Simulation summary

When an As-for-N substitution in beta-Si3N4 (on the N site with 3 Si neighbours at a mean 1.73 Å, net spin 0 μB at charge +2 and 1 μB at charge +1) is calculated with r2SCAN + one-dimensional multiphonon theory with HSE06 coupling (remark: one charge is never the lowest (negative U); from an extrapolated curve; other routes probably dominate; depends on where the coupling is taken; such values missed their lab check badly, and real capture can be far faster), the electron-capture cross section of the +2 charge state at 300 K, direct multiphonon process is 6.9e-21 cm².
We ran HSE06 + one-dimensional multiphonon theory on a Ru interstitial defect in hexagonal GaN (net spin 1 μB at charge +1 and 0 μB at charge 0, in a metastable form at charge 0) (remark: one charge is never the lowest (negative U); one charge would lose its carrier to a band; the carrier changes its orbital on the way; other routes probably dominate; such values missed their lab check badly, and real capture can be far faster) and found that its electron-capture cross section of the +1 charge state at 300 K, direct multiphonon process is 2.4e-19 cm², its electron-capture cross section of the +1 charge state at 150 K, direct multiphonon process is 2.5e-24 cm², its electron-capture cross section of the +1 charge state at 450 K, direct multiphonon process is 1.1e-17 cm², its direct multiphonon electron capture coefficient at 300 K for the defect in charge state +1 is 6.1e-12 cm³/s and its apparent activation energy for thermally activated electron capture, from σn(T) near 300 K, capture at charge +1 is 0.30 eV.
When an As-for-O substitution in monoclinic Ga2O3 (on the O site with 4 Ga neighbours at a mean 2.01 Å, net spin 1 μB at charge +4 and 0 μB at charge +3) is calculated with DD-r2SCAN + one-dimensional multiphonon theory with HSE06 coupling (remark: it has rearranged away from the named sites; one charge is never the lowest (negative U); an unsure charge correction; one vibration describes it poorly; other routes probably dominate; such values missed their lab check badly, and real capture can be far faster), the electron-capture cross section of the +4 charge state at 300 K, direct multiphonon process is 1.2e-21 cm².
We ran HSE06 + one-dimensional multiphonon theory on interstitial Ir in 4H-SiC [P63mc] (net spin 1 μB at charge +2 and 0 μB at charge +1, in a metastable form at charge +2) (remark: one charge is never the lowest (negative U); such values missed their lab check badly, and real capture can be far faster) and found that its hole-capture cross section of the +1 charge state at 300 K, direct multiphonon process is 3.1e-17 cm², its hole-capture cross section of the +1 charge state at 150 K, direct multiphonon process is 6.1e-18 cm², its hole-capture cross section of the +1 charge state at 450 K, direct multiphonon process is 5.9e-17 cm², its direct multiphonon rate coefficient for hole capture at T = 300 K into the defect with initial charge q = +1 is 2.8e-10 cm³/s and its Ea of the hole-capture cross-section σp(T) around 300 K (initial charge state q = +1) is 0.05 eV.
When Ca on Al's site in wurtzite AlN [P63mc] (net spin 1 μB at charge 0 and 0 μB at charge -1) is calculated with HISS + one-dimensional multiphonon theory with HSE06 coupling (remark: from an extrapolated curve; near or past the s-wave limit, so it only shows fast capture; depends on where the coupling is taken; such values missed their lab check badly, and real capture can be far faster), the hole-capture cross section of the -1 charge state at 300 K, direct multiphonon process is 8.8e-15 cm².
When a vacancy of Al in alpha-Al2O3 [R-3c] (net spin 3 μB at charge 0 and 2 μB at charge -1) is calculated with HISS + one-dimensional multiphonon theory with HSE06 coupling (remark: the spin is unsure; the carrier changes its orbital on the way; from an extrapolated curve; other routes probably dominate; such values missed their lab check badly, and real capture can be far faster), the hole-capture cross section of the -1 charge state at 300 K, direct multiphonon process is 2.7e-16 cm².
We ran HISS + one-dimensional multiphonon theory with HSE06 coupling on a pair made of a Ge vacancy and a F interstitial defect in diamond-cubic Ge (net spin 0 μB at charge +1 and 1 μB at charge 0) (remark: the carrier changes its orbital on the way; from an extrapolated curve; other routes probably dominate; such values missed their lab check badly, and real capture can be far faster) and found that its electron-capture cross section of the +1 charge state at 300 K, direct multiphonon process is 1.7e-22 cm².
When an O self-interstitial in low quartz (SiO2) (net spin 1 μB at charge -1 and 0 μB at charge -2, in a metastable form at charge -2) is calculated with HISS + one-dimensional multiphonon theory with HSE06 coupling (remark: the repulsion is overstated; depends on where the coupling is taken; such values missed their lab check badly, and real capture can be far faster), the electron-capture cross section of the -1 charge state at 300 K, direct multiphonon process is 4.6e-21 cm².
When a Sn-vacancy complex in Si-I (net spin 1 μB at charge -1 and 0 μB at charge -2) is calculated with r2SCAN + one-dimensional multiphonon theory with HSE06 coupling (remark: it has rearranged away from the named sites; one charge would lose its carrier to a band; other routes probably dominate; such values missed their lab check badly, and real capture can be far faster), the electron-capture cross section of the -1 charge state at 300 K, direct multiphonon process is 2.6e-18 cm².
We ran HISS + one-dimensional multiphonon theory with HSE06 coupling on Au on Hf's site in monoclinic HfO2 [P21/c] (net spin 1 μB at charge -4 and 0 μB at charge -5) (remark: it has rearranged away from the named sites; one charge is never the lowest (negative U); an unsure charge correction; other routes probably dominate; the repulsion is overstated; such values missed their lab check badly, and real capture can be far faster) and found that its electron-capture cross section of the -4 charge state at 300 K, direct multiphonon process is 1.4e-22 cm².
We ran HISS + one-dimensional multiphonon theory with HSE06 coupling on a pair made of an O-for-P substitution and a Zn-for-Ga substitution in 3C-GaP (net spin 0 μB at charge 0 and 1 μB at charge -1) (remark: one charge is never the lowest (negative U); one vibration describes it poorly; from an extrapolated curve; such values missed their lab check badly, and real capture can be far faster) and found that its electron-capture cross section of the 0 charge state at 300 K, direct multiphonon process is 1e-13 cm².
We ran DD-r2SCAN + one-dimensional multiphonon theory with HSE06 coupling on a pair made of a Zn vacancy and a H interstitial defect in ZnGaInO4 [P2/m] (with its cations ordered, net spin 1 μB at charge +2 and 0 μB at charge +1) (remark: the carrier changes its orbital on the way; from an extrapolated curve; depends on where the coupling is taken; such values missed their lab check badly, and real capture can be far faster) and found that its hole-capture cross section of the +1 charge state at 300 K, direct multiphonon process is 1.5e-17 cm².
When a Cu-for-In substitution in bixbyite In2O3 (on the In site with 6 O neighbours at a mean 2.18 Å, net spin 2 μB at charge 0 and 1 μB at charge -1, in a metastable form at charge -1) is calculated with DD-r2SCAN + one-dimensional multiphonon theory with HSE06 coupling (remark: the host also self-traps holes; from an extrapolated curve; other routes probably dominate; such values missed their lab check badly, and real capture can be far faster), the hole-capture cross section of the -1 charge state at 300 K, direct multiphonon process is 3e-19 cm².
We ran r2SCAN + one-dimensional multiphonon theory with HSE06 coupling on Li on Zr's site in monoclinic ZrO2 [P21/c] (net spin 1 μB at charge 0 and 0 μB at charge -1) (remark: the host also self-traps holes; from an extrapolated curve; near or past the s-wave limit, so it only shows fast capture; such values missed their lab check badly, and real capture can be far faster) and found that its hole-capture cross section of the -1 charge state at 300 K, direct multiphonon process is 3.7e-13 cm².